| crystal | system | functional | remark | NQCC C_Q for ¹⁷O [MHz] |
|---|---|---|---|---|
| am-InGaZnO4 | O atom (bonded to 1 Ga and 3 Zn; 3.43 Å from the defect) at an O vacancy (charge +2; the missing O was bonded to 1 Ga and 2 Zn; nearest metals Zn at 2.2 Å, Ga at 2.5 Å, Zn at 2.8 Å, Ga at 3.1 Å and Ga at 3.5 Å) | LAK on r2SCAN geometries | such values missed their lab check; a learned potential made the glass | -2.14 |